Simulation summary

With DD-PBE0 on HSE06 geometries, we obtain for Mo_i in monoclinic hafnium oxide (q = -1, S = 1/2, approximately C1 symmetry) a spin population summed over all Hf atoms of -0.07 electrons, a spin population summed over all Mo atoms of 0.89 electrons and a spin population summed over all O atoms of 0.18 electrons.

Calculations on V_Hf in ordered Hf0.5Zr0.5O2 (#7) (polar orthorhombic, layer-by-layer Hf/Zr ordering on (001), defect charge -3, total spin 1/2, defect point group ≈ C1) with HSE06 (remark: this charge is never the stable one) yield a spin population summed over all Hf atoms of -0.01 electrons, a spin population summed over all O atoms of 1.02 electrons and a spin population summed over all Zr atoms of -0.01 electrons.